Compound & Space group & Case & Method & Remark & Result & measured \\
\hline
AlNb2 & I4/mmm & on the lattice of Nb2In & HSE06 & - & lowest optical phonon at the zone centre (negative if imaginary) 176.2 cm⁻¹ & - \\
Ca2AuN & R-3m & on the lattice of Ba2AuN & HSE06 & - & mean distance to the nearest neighbour 2.897 Å; mean distance from the Ca site to its 3 nearest neighbours 2.657 Å & - \\
In7PAs6 & R3m & -2% uniaxial strain along [11-20] & PBEsol & without LO-TO splitting & highest zone-center phonon frequency 311 cm-1 & - \\
Al4Sb3Se & Pmm2 & - & r²SCAN & - & volume 22.6 Å³/atom & - \\
Al2Pt3Sr & P6/mmm & - & mBEEF & - & density of states within about 0.2 eV of the Fermi level 0.274 states/eV per atom & - \\
ordered W0.75Mo0.25 & Pmm2 & - & EAM (force field) & - & volume 16.6 Å³/atom & - \\
CuV2S4 & Imm2 & at 10 GPa & r²SCAN+D3(BJ)-ATM & - & theoretical band gap 0.00 eV & CuV2S4 (spinel, Fd-3m) at ambient pressure: band gap = 0 eV (a metal, no gap) \\
FeMn & P-6m2 & - & r²SCAN & without LO-TO splitting & highest zone-center phonon frequency 251 cm-1 & - \\
Lu4CS3 & I4/mmm & - & N12 & - & formation energy -1.44 eV/atom & - \\
CuHgGaTe3 & Cm & - & B3PW91 & - & theoretical band gap 0.75 eV & - \\
Sn2Ca6O & Fm-3m & - & PBEsol & - & bulk modulus 44 GPa & - \\
CoTa5 & Cmmm & - & MACE-MPA-0 (machine-learned potential) & - & formation energy 0.03 eV/atom & - \\